DFT results

LAK on r2SCAN geometries run on amorphous InGaZnO4, Ga atom (bonded to 4 O; 3.23 Å from the defect) at interstitial H (charge -1; as H on metal; nearest metals In at 1.8 Å, Zn at 2.0 Å, Ga at 2.9 Å, Ga at 3.0 Å and Ga at 3.2 Å) (remark: such values missed their lab check; a learned potential made the glass; usually not the lowest form at this charge; includes a lasting rearrangement of the glass) finished: ⁷¹Ga quadrupole coupling constant (C_Q) = 15.1 MHz
LAK on r2SCAN geometries run on In-Ga-Zn oxide (amorphous, 3:2:1 metal atomic ratio), Ga atom (bonded to 4 O at 1.82 to 1.90 Å), pristine, quenched model 1 (remark: such values missed their lab check; a learned potential made the glass) finished: ⁷¹Ga quadrupole coupling constant (C_Q) = -16.0 MHz
r2SCAN run on In-Ga-Zn oxide (amorphous, 1:4:1 metal atomic ratio), Ga atom (bonded to 5 O; to 4 O without the defect; 3.48 Å from the defect) at interstitial H (charge -1; as H on metal; nearest metals Ga at 1.6 Å, Ga at 2.2 Å, Ga at 3.2 Å, Ga at 3.3 Å and In at 3.4 Å) (remark: such values missed their lab check; a learned potential made the glass; usually not the lowest form at this charge; includes a lasting rearrangement of the glass) finished: ⁷¹Ga quadrupole coupling constant (C_Q) = -28.4 MHz, electric-field-gradient (EFG) asymmetry η = 0.32
LAK on r2SCAN geometries run on In-Ga-Zn oxide (amorphous, 1:1:2 metal atomic ratio), Ga atom (bonded to 4 O; 2.70 Å from the defect) at an O vacancy holding two H (charge 0; as two H on metals; the missing O was bonded to 1 In, 1 Ga and 2 Zn; nearest metals In at 1.9 Å, Zn at 2.4 Å, Zn at 2.4 Å, Ga at 2.7 Å and Zn at 3.4 Å) (remark: such values missed their lab check; a learned potential made the glass; includes a lasting rearrangement of the glass) finished: ⁷¹Ga quadrupole coupling constant (C_Q) = 22.2 MHz
HSE06 on r2SCAN geometries run on Ga2O3 in the amorphous state, Ga atom (bonded to 5 O; 3.23 Å from the defect) at interstitial H (charge -1; as H on metal; nearest metals Ga at 1.5 Å, Ga at 2.9 Å, Ga at 2.9 Å, Ga at 3.0 Å and Ga at 3.0 Å) (remark: such values missed their lab check; a learned potential made the glass; usually not the lowest form at this charge; includes a lasting rearrangement of the glass) finished: ⁷¹Ga quadrupole coupling constant (C_Q) = 16.2 MHz
HSE06 on r2SCAN geometries run on In-Ga-Zn oxide (amorphous, 1:3:6 metal atomic ratio), Ga atom (bonded to 4 O; 2.21 Å from the defect) at interstitial H (charge -1; as H on metal; nearest metals Ga at 1.7 Å, Zn at 1.8 Å, Ga at 2.2 Å, Ga at 2.6 Å and In at 3.5 Å) (remark: such values missed their lab check; a learned potential made the glass; usually not the lowest form at this charge) finished: ⁷¹Ga quadrupole coupling constant (C_Q) = 11.7 MHz
LAK on r2SCAN geometries run on amorphous In-Ga-Zn oxide (In:Ga:Zn = 2:1:1), Ga atom (bonded to 5 O at 1.84 to 2.21 Å), defect-free, quenched sample 3 (remark: such values missed their lab check; a learned potential made the glass) finished: ⁷¹Ga quadrupole coupling constant (C_Q) = -18.9 MHz
HSE06 on r2SCAN geometries run on In-Ga-Zn oxide (amorphous, 1:2:1 metal atomic ratio), Ga atom (bonded to 5 O at 1.82 to 2.14 Å), pristine, quenched model 3 (remark: such values missed their lab check; a learned potential made the glass) finished: ⁷¹Ga quadrupole coupling constant (C_Q) = -26.7 MHz